Q: What does GGA-PBEsol give for a (110) slab of W (tungsten) (about 11 Å thick, with Mo for the outermost W)?
A: The density of states within about 0.2 eV of the Fermi level is 0.784 states/eV per atom.

Task: estimate the PBE+D3(BJ) result for monoclinic PtSSe (P2₁/m, no. 11) (remark: doubtful: the average over energy may be far from the value at the Fermi level itself, and can even change the other way).
Answer: density of states within about 0.4 eV of the Fermi level 0.195 states/eV per atom

Task: estimate the r²SCAN result for the (100) face of α-zirconium monosilicide (Pnma, no. 62) (6.9 Å film).
Answer: surface energy 2.43 J/m²

Task: estimate the DFT-LDA result for the (112̄0) face of rhombohedral SnPbSTe (R3m, no. 160) (11.0 Å film) (remark: doubtful: it includes the strain energy of another functional's geometry).
Answer: surface energy 0.46 J/m²

Q: What does GGA-PBEsol give for a neutral Sn-on-Hf antisite in Hf2CSn MAX phase (P63/mmc) (32-atom cell)?
A: The density of states within about 0.4 eV of the Fermi level is 0.325 states/eV per atom.

Q: What does r²SCAN give for the Sc_Y defect in elpasolite Rb₂NaYF₆ (1 in 4)?
A: The theoretical widest gap near the Fermi level is 7.707 eV and the theoretical gap between filled and empty levels is 7.707 eV.

Task: estimate the HSE06@PBE result for the (112̄0) face of rhombohedral LiInS₂ (lithium thioindate) (R3m, no. 160) (3.8 Å film).
Answer: electron affinity 3.07 eV

Task: estimate the GGA-PBEsol result for cubic Ge₇C (P4̄3m, no. 215).
Answer: lattice constant a 5.415 Å